crystal  space group  method  volume per atom [Å^3/atom]
SrSc₂HfO₆  P-6m2, hexagonal  DFT-PBEsol  14.0